DFT results

Crystal	Symmetry	Case	Theory	Remark	Result
monoclinic AlAs5B2Ga2 (0 1 0) surface	Cm, no. 8	5.6 Å film	GGA-PBEsol	-	surface energy 0.83 J/m²
triclinic CdSn2Te4Zn	P-1, no. 2	-	vdW-DF2	-	density of states within about 0.4 eV of the Fermi level 0.290 states/eV per atom
tetragonal MoNb2Zn (1 1 0) surface	P4/mmm, no. 123	11.5 Å film	GGA-PBEsol	-	surface energy 2.39 J/m²
damiaoite (In2Pt)	-	substitutional ruthenium on the platinum site, 1 in 8	optB88-vdW	-	density of states within about 0.4 eV of the Fermi level 0.430 states/eV per atom
orthorhombic ReS4Se4W3	Pmm2, no. 25	neutral sulfur-site vacancy (next to 1 Re and 2 W), 24-atom cell, from the pure elements	PET-OMat-S (machine-learned potential)	doubtful: it includes the strain energy of another functional's geometry	formation energy 2.21 eV
hexagonal GeNaSb (10-10) surface	P6_3mc, no. 186	7.0 Å film	GGA-PBEsol	-	surface energy 0.59 J/m²
tetragonal AlZnZr2	I4/mmm, no. 139	substitutional gallium on the aluminum site, 1 in 8	r²SCAN	-	substitution energy -0.30 eV
Nb5W2	I4/mmm	neutral W vacancy, 35-atom cell, W-rich	r²SCAN+SOC	doubtful: it includes the strain energy of another functional's geometry	formation energy 3.76 eV
SrAg5Se4	Immm	(100) surface, 6.3 Å film	HSE	-	density of states within about 0.2 eV of the Fermi level 0.159 states/eV per atom
triclinic AsNb5Te2	P1, no. 1	middle pair	HSE	-	density of states within about 0.4 eV of the Fermi level 0.460 states/eV per atom
tetragonal Ag3CoZn4	P4/mmm, no. 123	-	HSE	-	computed band gap 0.00 eV
monoclinic Ir2NP3	P2_1, no. 4	-	SevenNet-l3i5 (machine-learned potential)	doubtful: it relaxed to a cell whose proportions differ from the given one's by over 8%	bulk modulus 158 GPa
trigonal Bi4CuTe7	P-3m1, no. 164	-	HSE12s	-	density of states within about 0.4 eV of the Fermi level 0.380 states/eV per atom
ScHfRhZn	F-43m	Ag substituting for Rh, 1 in 8	r²SCAN	-	lattice constant a 6.567 Å; mean distance from the doped site to its 8 nearest neighbours 2.903 Å; change in volume per atom 0.990 %
orthorhombic B4WY (0 1 0) surface	Pbam, no. 55	11.6 Å film	GGA-PBEsol	-	surface energy 2.84 J/m²
RbSnCl2I	P-1	(110) surface, 13.8 Å film	GGA-PBEsol	-	electron affinity 3.25 eV
tetragonal FeIn2Rh4Zn	P4/mmm, no. 123	neutral indium-site vacancy (site 1 of 2), 32-atom cell, from the pure elements	GGA-PBEsol	-	formation energy 3.17 eV
Ag2TeS	Cmc21	(100) surface, 4.4 Å film	GGA-PBEsol	-	computed band gap 1.08 eV
Sr5Ca	P4/mmm	(101) surface, 13.2 Å film	HSE	-	computed band gap 0.00 eV
tetragonal Ge2SnSr2	P4/mbm, no. 127	neutral germanium on the tin site, 30-atom cell	r²SCAN+SOC	doubtful: the cell's symmetry or starting geometry may have kept it from a lower structure	density of states within about 0.4 eV of the Fermi level 0.432 states/eV per atom
trigonal C6Nb2Ta3V	P3m1, no. 156	substitutional titanium on the tantalum site (site 2 of 3), 1 in 12	r²SCAN+SOC	doubtful: it includes the strain energy of another functional's geometry	substitution energy -1.02 eV
rhombohedral AlCaCuZn	R3m, no. 160	-	HSE	-	computed band gap 0.00 eV
tetragonal Bi2CaPd4	P4_2/mnm, no. 136	substitutional hafnium on the calcium site, 1 in 4	GGA-PBEsol	-	substitution energy 1.20 eV
tetragonal Na3S4Ta (1 0 0) surface	I-42m, no. 121	12.3 Å film	r²SCAN	-	computed smallest direct gap 2.326 eV
Rb3CrH6	Fm-3m	(110) surface, 6.2 Å film	r²SCAN	-	ionization potential 3.41 eV
trigonal Ga3Ge2IrMg3	P31m, no. 157	substitutional aluminum on the germanium site, 1 in 6	GGA-PBEsol	-	substitution energy 0.58 eV
orthorhombic N2SiZn	-	substitutional indium on the silicon site, 1 in 8	GGA-PBEsol	-	net spin moment of the cell 0.975 μB; largest spin moment on one atom 0.116 μB
orthorhombic NaP (0 0 1) surface	P2_12_12_1, no. 19	15.1 Å film	DFT-LDA	-	ionization potential 2.78 eV
tetragonal Ru3Ti4W	P4/mmm, no. 123	substitutional zirconium on the titanium site (8-fold site), 1 in 16	r²SCAN+rVV10	-	density of states within about 0.4 eV of the Fermi level 0.520 states/eV per atom
rhombohedral CoNi3TaZr	R3m, no. 160	-	r²SCAN	-	energy of mixing from ZrTaCo4 and ZrTaNi4 in the F-43m structure 5.097 meV/atom
triclinic Au13Pt2	P-1, no. 2	-	GGA-PBEsol	-	density of states within about 0.4 eV of the Fermi level 0.318 states/eV per atom
Zr6Al2P	P-62m	(10-10) surface, 6.5 Å film	r²SCAN	-	work function 3.75 eV